compound & space group & case & method & result & experimental value \\
\hline
tetragonal AlGa₂As₃ & #119 & +0.75% uniaxial strain parallel to [100] & GFN1-xTB (tight binding) & volume 23.3 Å³ per atom & - \\
cristobalite-type BPO4 & I-4 & +1.5% biaxial strain in the (001) plane & r2SCAN meta-GGA & electron effective mass 0.56 electron masses & - \\
MoWAl6 & P4/mmm & - & r2SCAN meta-GGA & volume 14.9 Å³ per atom & - \\
zinc-blende GaSb & F-43m & +1.2% biaxial strain in the (001) plane & PET-OMAD-S (machine-learned potential) & volume 28.8 Å³ per atom & - \\
beta-sodium azide & - & +2% uniaxial strain parallel to [0001] & PET-OMAD-S (machine-learned potential) & volume 14.6 Å³ per atom & - \\
tetragonal MoWC & #119 & - & DFT (PBEsol) & resistivity from phonons at 300 K (in the basal plane) 20.15 μΩ cm; resistivity from phonons at 300 K (along c) 25.20 μΩ cm; electron-phonon coupling constant λ 0.457; electrons' mean free path at 300 K 5.883 nm; lowest optical phonon at the zone centre (negative if imaginary) 131.9 cm⁻¹ & - \\
tetragonal LiNaCl₂ & #123 & - & DFT (PBEsol) & volume 19.3 Å³ per atom & - \\
tetragonal osmium dioxide (OsO₂) & #136 & pressurized to 5 GPa & WC & density of states within about 0.2 eV of the Fermi level 0.449 states/eV per atom & - \\
rock-salt scandium mononitride & - & - & DFT (PBEsol) & lattice constant a 4.473 Å; density 4.377 g/cm³; mean distance to the nearest neighbour 2.236 Å & a = 4.501 Å (rock-salt, relaxed), density 4.21 g/cm³ (cubic, theoretical (fully dense) density) \\
zinc-blende cadmium selenide & #216 & +2.4% isotropic strain within the (001) plane & GW (G₀W₀@PBE) & computed band gap 1.11 eV & unstrained CdSe (zincblende, F-43m): band gap 1.7 eV (300 K) \\
Hf2TiC3 & P-3m1 & - & DFT (PBEsol) & formation energy -0.94 eV per atom & - \\
InAl2N3 & I-4m2 & -4.5% biaxial strain in the (001) plane & DFT (PBEsol) & volume 11.5 Å³ per atom & - \\